Simulation summary

crystal, symmetry, functional, density [g/cm³], energy above competing phases [meV/atom], cohesive energy [eV/atom], states at Fermi level [per eV per atom]
TaOs2, Cmcm, r²SCAN, 20.22, 213, 8.11, 1.02